First-principles data

With r²SCAN+rVV10, we obtain for the (010) crystal face of the non-centrosymmetric orthorhombic Pca2_1 polymorph of ZrO2 (polar axis c, bare, lowest termination found) (remark: not checked against measurements) a surface energy of 1.96 J/m².
With r²SCAN+rVV10, we obtain for the (001) facet of monoclinic HfO2 (space group P21/c) (bare, lowest termination found) (remark: not checked against measurements) a surface energy of 1.95 J/m².
With r²SCAN+rVV10, we obtain for the (001) surface of rutile (P42/mnm) SnO2 (bare, lowest termination found) (remark: not checked against measurements) a surface energy of 2.35 J/m².
With r²SCAN+rVV10, we obtain for the (100) facet of monoclinic Hf0.5Zr0.5O2 (space group P21/c) (with water at a chemical potential of -1.5 eV from a free molecule's energy at 0 K, lowest termination found) (remark: this method missed its lab check) a surface energy of 1.66 J/m².
Calculations on the (111) surface of cubic (fluorite, Fm-3m) CeO2 (bare, lowest termination found) with r²SCAN+rVV10 (remark: not checked against measurements) yield a surface energy of 1.06 J/m².
With r²SCAN+rVV10, we obtain for the (100) surface of rock salt (Fm-3m) AlN (bare, lowest termination found) (remark: not checked against measurements) a surface energy of 1.81 J/m².
With r²SCAN+rVV10, we obtain for the (100) surface of anatase (I41/amd) TiO2 (bare, lowest termination found) (remark: not checked against measurements) a surface energy of 0.98 J/m².